Simulation summary

We ran GGA-PBEsol on the band of the O-H stretch of hydrogen-bonded OH bonded to Si (the higher in wavenumber of 2 such; one mode per cell) at the reacting site before the step Ta-O-H* + HfCl4 → Ta-O-HfCl3* + HCl (earlier: TaCl5 binds at O-H and loses Cl as HCl, then H2O replaces the grafted group's Cl with OH, releasing HCl (four times)) on low-cristobalite SiO2(101) (single-silanol coverage: 4.9 nm⁻²) (1.6 nm² supercell) (remark: not checked against measurements; rough, from few k-points) and found that its infrared intensity (per cell, summed over both in-plane directions) is 790 km/mol.